{"compound": "IrCuGa4", "space_group": "P4/mmm", "method": "OFR2", "formation energy per atom [eV per atom]": -0.25}
{"compound": "tetragonal Gd-Zn-Al compound GdZn2Al2", "space_group": "I4/mmm", "method": "WC", "net spin moment [μB/atom]": 1.41}
{"compound": "tetragonal Ti-Ir-Ag compound TiIrAg2", "space_group": "P4/mmm", "method": "DFT-r2SCAN", "net spin moment [μB/atom]": 0.20}
{"compound": "Rb", "space_group": "Im-3m", "method": "WC", "electronic DOS in a window of about ±0.2 eV centered on the Fermi energy [states/eV per atom]": 0.910, "average Fermi velocity [10⁵ m/s]": 7.417}